crystal  space group  theory  average volume per atom [Å³ per atom]
ordered Mg0.5Hg0.5S  C2/m  HSE06  23.2
ordered Cs2Te1.5Se0.5S  P1  r²SCAN+rVV10  38.8